First-principles data

crystal & symmetry & system & theory & result \\
\hline
Sc-Ru-Pt-Sn compound Sc$_{4}$Ru$_{2}$PtSn & R$\bar{3}$m, No. 166 & - & DFT-r2SCAN & Sn 5s PDOS per atom integrated over occupied states 1.4; centre of gravity of the occupied Sn 5s states with respect to the Fermi energy -8.42 eV; Sn 5p PDOS per atom integrated over occupied states 3.1; centre of gravity of the occupied Sn 5p states with respect to the Fermi energy -3.24 eV \\
filled skutterudite BaRu$_{4}$As$_{12}$ & - & - & DFT-r2SCAN & calculated band-gap energy 0.00 eV \\
barium rhodium oxide Ba$_{2}$RhO$_{4}$ & I4/mmm, No. 139 & - & DFT-r2SCAN & site-averaged Rh spin moment (incl. induced contributions) 1.12 μ_B \\
Sb3O(PO4)3 & P21/m & - & DFT-r2SCAN & O 2p PDOS per atom integrated over occupied states 5.0; O 2p-band center vs. VBM (occupied states) -4.29 eV \\
barium indium ruthenium oxide Ba$_{2}$InRuO$_{6}$ & P$\bar{3}$m1, No. 164 & - & DFT-r2SCAN & max. atomic-sphere spin moment m$_{s}$ 1.59 μ_B \\
La2Pt3Zn2 & Cmcm & - & DFT-r2SCAN & product of resistivity and electron mean free path along the least favourable axis 23.4 ×10⁻¹⁶ Ω m² \\
cesium copper ruthenium oxide CsCuRu$_{2}$O$_{8}$ & R$\bar{3}$, No. 148 & 99Ru Mössbauer spectrum & DFT-r2SCAN & δ(Ru) relative to metallic Ru 0.60 mm/s; Mössbauer quadrupole coupling of ruthenium 0.43 mm/s; V$_{zz}$ at the Ru nucleus 5.50 ×10²¹ V/m²; η of the EFG at Ru 0.00 \\
Ba-Sr-Ca compound BaSrCa$_{5}$ & C2/c, No. 15 & - & DFT-r2SCAN & minimum Ca–Ca interatomic distance 3.66 Å; NN Sr–Ca separation 3.79 Å; NN Ba–Ca separation 3.89 Å \\